[HSE06] β-Ga₂O₃, Li interstitial neighboring a N dopant on an O site, charge +1, spin 1/2, on the O site with 3 Ga at a mean 1.87 Å, about C1 symmetry, nucleus: Ga with 5 O at 1.94 to 2.13 Å and 1 N at 1.95 Å, 1.95 Å from the atom with the most spin (remark: the isotropic part lacks core polarization): ⁶⁹Ga principal hyperfine coupling constant (smallest in magnitude) = -113 MHz, ⁶⁹Ga principal hyperfine coupling constant (second largest in magnitude) = -119 MHz, gallium-69 hyperfine parameter along the principal axis of strongest coupling = -121 MHz